Simulation summary

BiCa2MnO6 (C2/m) (uniaxial strain ε = -1.6% along [010]) was studied in MACE-MPA-0 (machine-learned potential), where its strain energy per atom equals 1.854 meV/atom and its tension-positive uniaxial stress equals -2.836 GPa.
Within DFT-HSE06, TlAt (Fm-3m) is found to have an elastic tensor component C44 of 2.88 GPa, an isotropic Poisson ratio (VRH) of 0.310, an isotropic aggregate VP of 1.704 km s⁻¹, a transverse sound velocity vt of the polycrystalline aggregate of 0.895 km s⁻¹ and a θD^el of 82.65 K.
AgAsIn2S2 (I-4m2) was studied in DFT-PBEsol, where its average volume per atom equals 25 Å3/atom.
Co2CuZr3 (P4/mmm) was studied in DFT-PBEsol, where its enthalpy of formation equals -0.2 eV/atom.